{"formula": "orthorhombic CoHf6N4", "sg": "Cmcm", "xc": "r2SCAN", "resistivity times mean free path along worst axis [×10⁻¹⁶ Ω m²]": 34.2}
{"formula": "orthorhombic Pd7Al2Si2", "sg": "Imm2", "xc": "r2SCAN", "resistivity times mean free path along worst axis [×10⁻¹⁶ Ω m²]": 30.1}
{"formula": "orthorhombic Zr6IrZn5", "sg": "Cmmm", "xc": "r2SCAN", "resistivity times mean free path along worst axis [×10⁻¹⁶ Ω m²]": 32.8}
{"formula": "monoclinic Ti2Nb3Zn2", "sg": "C2/m", "xc": "r2SCAN", "resistivity times mean free path along worst axis [×10⁻¹⁶ Ω m²]": 18.2, "spin polarisation of current [%]": -5}
{"formula": "LaPtAu11", "sg": "C2/m", "xc": "r2SCAN", "resistivity times mean free path along worst axis [×10⁻¹⁶ Ω m²]": 32.1}
{"formula": "orthorhombic CeNiGe2", "sg": "Cmcm", "xc": "r2SCAN", "resistivity times mean free path along worst axis [×10⁻¹⁶ Ω m²]": 20.7}
{"formula": "orthorhombic SrCaRhCu", "sg": "Amm2", "xc": "r2SCAN", "resistivity times mean free path along worst axis [×10⁻¹⁶ Ω m²]": 62.3}
{"formula": "orthorhombic CoZnIn", "sg": "Pmmm", "xc": "r2SCAN", "resistivity times mean free path along worst axis [×10⁻¹⁶ Ω m²]": 56.3}
{"formula": "tetragonal Co2NiSi2", "sg": "P4/mbm", "xc": "r2SCAN", "resistivity times mean free path along worst axis [×10⁻¹⁶ Ω m²]": 19.8}
{"formula": "MoCoAs", "sg": "Pnma", "xc": "r2SCAN", "resistivity times mean free path along worst axis [×10⁻¹⁶ Ω m²]": 43.5, "spin polarisation of current [%]": 53}
{"formula": "GdCdGa", "sg": "P-62m", "xc": "r2SCAN", "resistivity times mean free path along worst axis [×10⁻¹⁶ Ω m²]": 238}
{"formula": "hexagonal La3CuGa3Ge2", "sg": "P-62m", "xc": "r2SCAN", "resistivity times mean free path along worst axis [×10⁻¹⁶ Ω m²]": 27.2}
{"formula": "hexagonal Y3Au5", "sg": "P-62m", "xc": "r2SCAN", "resistivity times mean free path along worst axis [×10⁻¹⁶ Ω m²]": 24.8}
{"formula": "triclinic Ag4Au2In3", "sg": "P-1", "xc": "r2SCAN", "resistivity times mean free path along worst axis [×10⁻¹⁶ Ω m²]": 14.9}
{"formula": "tetragonal ZrTiSe", "sg": "P4/nmm", "xc": "r2SCAN", "resistivity times mean free path along worst axis [×10⁻¹⁶ Ω m²]": 74.8}
{"formula": "tetragonal YSc2Pt9", "sg": "P4/mmm", "xc": "r2SCAN", "resistivity times mean free path along worst axis [×10⁻¹⁶ Ω m²]": 13.7}
{"formula": "Fe6IrPt", "sg": "P4/mmm", "xc": "r2SCAN", "resistivity times mean free path along worst axis [×10⁻¹⁶ Ω m²]": 12.8, "spin polarisation of current [%]": 65}
{"formula": "CoPd2Te4", "sg": "C2/m", "xc": "r2SCAN", "resistivity times mean free path along worst axis [×10⁻¹⁶ Ω m²]": 25.9}
{"formula": "ZrIrAs", "sg": "Imm2", "xc": "r2SCAN", "resistivity times mean free path along worst axis [×10⁻¹⁶ Ω m²]": 24.8}
{"formula": "rhombohedral ScHf3Zr4N8", "sg": "R-3m", "xc": "r2SCAN", "resistivity times mean free path along worst axis [×10⁻¹⁶ Ω m²]": 11.2}
{"formula": "FePt8Zn2", "sg": "C2/m", "xc": "r2SCAN", "resistivity times mean free path along worst axis [×10⁻¹⁶ Ω m²]": 16.1, "spin polarisation of current [%]": 25}
{"formula": "Sr2CaPt7Si2", "sg": "R-3m", "xc": "r2SCAN", "resistivity times mean free path along worst axis [×10⁻¹⁶ Ω m²]": 26.4}
{"formula": "orthorhombic Sc2Co3", "sg": "Immm", "xc": "r2SCAN", "resistivity times mean free path along worst axis [×10⁻¹⁶ Ω m²]": 43.1}
{"formula": "tetragonal NpIr2B2C", "sg": "I4/mmm", "xc": "r2SCAN", "resistivity times mean free path along worst axis [×10⁻¹⁶ Ω m²]": 15.5, "spin polarisation of current [%]": 4}